compound  system  functional  remark  result
a-InGaZnO4 model prepared by cooling at 270 K/ps  O atom (bonded to 1 In and 2 Zn; to 1 In and 3 Zn without the defect; 3.53 Å from the defect) at interstitial H (charge +1; as a hydroxyl; nearest metals Zn at 2.6 Å, Ga at 2.7 Å, In at 2.7 Å, Zn at 2.7 Å and Zn at 2.8 Å)  r2SCAN meta-GGA  such values missed their lab check; a learned potential made the glass  quadrupole coupling C_Q of ¹⁷O 4.26 MHz; field-gradient asymmetry η 0.79
methylated amorphous SiO2 with 2.8 Si-CH3/nm² and 1.4 OH/nm² (model of SiOCH)  reaction [C2H3O2]* + MoCl5 → Cl* + [C2H3O2]MoCl4 at a full inhibitor layer of acetic acid (bound by AcOH + OH* → C2H3O2* + H2O; 0.7 per nm²), in-plane cell area 1.45 nm²  optB88-vdW//r²SCAN+rVV10  not checked against measurements; from a constrained structure, not a true saddle; one patch of a glass that a learned potential made; the slab may have a lower form  transition-state energy (relative to the separated reactants) 0.53 eV; activation barrier (from the adsorbed state) 1.18 eV